Simulation summary

- Y4C3 in I-43d, No. 220: DFT (PBEsol) harmonic average of the effective mass of holes over crystal directions 0.130 m_0, GH 31.39 GPa, Young's modulus (Voigt–Reuss–Hill average) 84.00 GPa, elastic tensor component C11 133.9 GPa, elastic tensor component C12 62.69 GPa
- ordered Zn0.75Hg0.25S0.75Se0.25 in Amm2, No. 38: MACE-MPA-0 (machine-learned potential) elastic Debye temperature θD 258.3 K